Calculated properties

crystal, space group, theory, rigidity modulus [GPa], tensile modulus [GPa]
rhombohedral Cs2Zr9C6Bi2Te2, "R-3, rhombohedral", PBEsol, 28, 69
triclinic Ta3Sb5O16, "P-1, triclinic", PBEsol, 71, 174
monoclinic Pd5Ge3, "C2/c, monoclinic", r2SCAN, 35, 97
Ca2VWO6, P21/c, r2SCAN+U, 87, 221
cubic BaRuIn3, "Pm-3m, cubic", r2SCAN, 33, 85
WMoO6, Pc, r2SCAN, 41, 93
monoclinic Sc3RuBr4, "P21/m, monoclinic", r2SCAN+rVV10, 14, 34
trigonal LiEr3Ir2, "P-3m1, trigonal", r2SCAN, 47, 122
monoclinic Cu2CdGeO4, "C2/c, monoclinic", r2SCAN, 47, 127
hexagonal Pd2Ge, P-62m, r2SCAN, 43, 119
CsZr18Si18Te18, I4/mmm, r2SCAN+rVV10, 20, 46
tetragonal Th4AgHg, "I422, tetragonal", r2SCAN+rVV10, 26, 69
rhombohedral Al3MoO6, "R32, rhombohedral", r2SCAN+U, 137, 345
rhombohedral RbCu2Al3O6, "R-3m, rhombohedral", r2SCAN, 84, 215
rhombohedral MnFe3Si4, "R3, rhombohedral", r2SCAN, 115, 292
Zn20BeS20, P1, r2SCAN, 33, 86